First-principles data

Co6SnGeC2 (space group No. 123) by PET-OMat-S (machine-learned potential) → c44 29.26 GPa
KLaSn2O6 (space group No. 121) by HSE06 → calculated lowest direct band-gap energy E_dir 3.365 eV
Cr2W3N5 (space group No. 187) by rSCAN → density of states within about 0.2 eV of the Fermi energy 0.571 states/eV per atom
Mo7CrN8 (space group No. 156), +2.4% biaxial strain in the (0001) plane by PBEsol → lattice strain Δd/d0 of the (0001) planes -1.586 %
ZnC2Se2 (space group No. 7) by PBEsol → minimum first-shell distance around Zn 2.122 Å, maximum first-shell Zn–neighbour separation r_max 2.510 Å
Na4SrS2F2 (space group No. 123) by r2SCAN+D3(BJ) (remark: doubtful) → hole effective mass mh* harmonically averaged over directions 1.892 mₑ
Co6PtNi (space group No. 187) by PBEsol (remark: doubtful: the cell isn't fully relaxed) → density of states within about 0.2 eV of the Fermi energy 0.697 states/eV per atom, spin polarisation of the electronic states near the Fermi level -53.26 %, max. atomic spin moment ms 1.689 Bohr magnetons
ordered ZnS0.6Se0.4 (space group No. 160), at 2 GPa by PBEsol → frequency of the lowest Γ-point optical mode (negative values denote imaginary frequencies) 39.04 cm⁻¹, average electronic part of the relative permittivity 6.544
ThCr2B6 (space group No. 71), -3% uniaxial strain along [001] by r2SCAN → density of states within about 0.2 eV of the Fermi energy 0.320 states/eV per atom, E_strained − E_unstrained 14.57 meV per atom, uniaxial normal stress (compression negative) -16.72 GPa
ordered In0.5Ga0.5N (space group No. 26) by PBE → atomic volume 13.7 Å³ per atom
YScInN3 (space group No. 156) by PET-MAD-S 1.6 (machine-learned potential) → K0 174 GPa
Fe3CoB4 (space group No. 6), +2% uniaxial strain along [001], other dimensions held by PET-OMat-S (machine-learned potential) → E_strained − E_unstrained 3.446 meV per atom, uniaxial normal stress (compression negative) 6.873 GPa
HfZrSn4S12, freestanding sheet, +4% uniaxial strain along a shortest lattice vector, other dimensions held by PBE0@PBE → calculated band gap 2.82 eV
HfZrSi2O8 (space group P-4m2) by PBE → atomic volume 10.5 Å³ per atom
Pb2SnZrO6 (space group P4/mmm) by PBEsol → E_f -2.00 eV per atom
tetragonal tungsten disilicide, -1% uniaxial strain along [001] by PBEsol → frequency of the lowest Γ-point optical mode (negative values denote imaginary frequencies) 263.1 cm⁻¹